Within r2SCAN+rVV10, a single Ge adatom on 1L-WSe2 is found to have a distance to the nearest Se atom (at its lowest site) of 2.47 Å, a height above the clean surface's outermost atom (at its lowest site) of 2.43 Å, a Bader charge (at its lowest site) of 0.13 e and a magnitude of its Hirshfeld spin moment (at its lowest site) of 1.43 μB.